Simulation summary

DFT (LDA) run on tetragonal AgCu₃ (110) surface (space group P4/mmm), 5.7 Å film finished: WF = 4.75 eV
r²SCAN+D3(BJ) run on AlB2-type YB₂ (101̄1) surface (space group P6/mmm), 6.8 Å film finished: WF = 3.35 eV
r²SCAN+rVV10 run on orthorhombic LaCo₂Ga₅ (100) surface (space group Immm), 9.9 Å film finished: WF = 4.37 eV
hybrid DFT (HSE06) run on TiNb2Cu (space group P4mm), (110) surface, 6.9 Å film finished: WF = 4.36 eV
hybrid DFT (HSE06) run on HfTi₂VSe₈, nanosheet (remark: doubtful: this k-mesh is coarse for a metal) finished: WF = 6.01 eV
DFT (PBEsol) run on tetragonal LaScRhSi₂ (100) surface (space group I4̄m2), 6.2 Å film finished: WF = 3.66 eV
DFT (PBEsol) run on CoGe₂, slab cut parallel to the (100) plane, about 7 Å thick, with Ir for the outermost Co finished: WF = 4.80 eV
TM run on rhombohedral Y₂Pd₄Sn (101̄1) surface (space group R3̄m), 3.9 Å film finished: WF = 3.98 eV
vdW-DF3-opt1 run on YIn₆, slab cut parallel to the (100) plane, about 10 Å thick finished: WF = 4.12 eV
DFT (r2SCAN) run on ZrMn6Ge6 (space group P6/mmm), (10-11) surface, 3.8 Å film (remark: doubtful) finished: WF = 4.52 eV
DFT (r2SCAN) run on YbTl₃, slab cut parallel to the (111) plane, about 8 Å thick, with Pt for the outermost Tl (remark: doubtful) finished: WF = 3.81 eV
BLYP run on orthorhombic SrCaAuAl (010) surface (space group Amm2), 6.5 Å film finished: WF = 1.86 eV
hybrid DFT (HSE06) run on orthorhombic Mo₂C (001) surface (space group Pnnm), 10.5 Å film finished: WF = 4.48 eV; vs lab value: Mo2C (phase not stated): work function = 4.74 eV
r²SCAN-L run on Ge₁₈S₁₈AsSe₁₇, nanosheet (remark: doubtful) finished: WF = 3.88 eV
DFT (r2SCAN) run on cubic Sc₂RuNi (110) surface (space group Fm3̄m), 8.9 Å film finished: WF = 3.96 eV
DFT (r2SCAN) run on PtNiGa (space group C2/m), (100) surface, 12.0 Å film finished: WF = 4.83 eV
r²SCAN+rVV10 run on tetragonal Ir₃InAl₂ (110) surface (space group P4/mmm), 4.2 Å film finished: WF = 4.97 eV
DFT (PBEsol) run on monoclinic Zr₄BTe₄ (010) surface (space group C2/m), 3.7 Å film finished: WF = 4.11 eV
DFT (PBEsol) run on tetragonal Y₄ZnAl₃ (110) surface (space group P4/mmm), 12.4 Å film finished: WF = 3.58 eV
DFT (PBEsol) run on orthorhombic TaRh₂ (001) surface (space group Cmcm), 9.7 Å film finished: WF = 4.73 eV
optB88-vdW run on monoclinic Au₅Cu₄Ga₂ (001) surface (space group C2/m), 9.6 Å film finished: WF = 4.76 eV
HSE06+D3(BJ) run on rhombohedral Hf₃TiTe₈ (space group R3̄m), nanosheet, 3 layers finished: WF = 4.85 eV
HSE03 run on rhombohedral Zr₂TiVN₄ (112̄0) surface (space group R3m), 6.2 Å film finished: WF = 2.94 eV
hybrid DFT (HSE06) run on tetragonal Ti₅In₂Bi (100) surface (space group I4/mmm), 4.2 Å film finished: WF = 4.05 eV